Al2 As4 B1 Ga1 (Amm2) was studied in LAK, where its mean electron mass equals 0.21 m_e.
Within rVV10, P3 Si2 Sn1 (P1) is found to have an energy of formation of -0.06 eV/atom.
Within DFT (PBEsol), Al1 Ga1 S3 (Cc) is found to have a bulk modulus of 34 GPa.
CaS3 (Aea2) (-1.5% biaxial strain in the (001) plane) was studied in PET-OMAD-S (machine-learned potential), where its energy relative to the unstrained cell equals 2.141 meV/atom and its mean in-plane stress, positive in tension equals -1.072 GPa.
Pd3 Zn1 (I4/mmm) was studied in rSCAN, where its density of states within about 0.2 eV of the Fermi level equals 0.730 states/eV per atom and its mean Fermi velocity equals 2.892 10⁵ m/s.
Within SevenNet-l3i5 (machine-learned potential), H6 Os1 Th1 (R-3m) (at p = 6 GPa) is found to have a volume of 8.5 Å³/atom.
Ag2 Pb1 Te4 Zn1 (I-42m) (at p = 3 GPa) was studied in hybrid DFT (HSE06) (remark: without LO-TO splitting), where its top optical phonon equals 198 cm-1.
Cd1 F6 Rb1 Sc1 (P312) was studied in DFT (PBEsol), where its elastic constant C33 equals 24.52 GPa, its elastic constant C44 equals 10.96 GPa, its Poisson's ratio (Hill average) equals 0.324, its longitudinal speed of sound in a polycrystal equals 3.477 km/s, its transverse speed of sound in a polycrystal equals 1.773 km/s and its elastic Debye temperature equals 222.9 K.
Within hybrid DFT (HSE06), Co3 Cu1 Nb1 Ta1 (R3m) is found to have an energy of formation of 0.35 eV/atom.
N1 Pd1 V3 (Pm-3m) was studied in DFT (r2SCAN), where its lowest optical phonon at the zone centre (negative if imaginary) equals 163.4 cm⁻¹.
Pd3 Sr1 Zn2 (P6/mmm) was studied in DFT (r2SCAN) (remark: doubtful: the cell and its end members may not have kept one structure), where its energy of mixing from SrZn5 and SrPd5 in the P6/mmm structure equals -354.2 meV/atom.
Al2 Ga3 In1 N6 (P-4m2) was studied in DFT (PBEsol), where its static permittivity equals 10.5.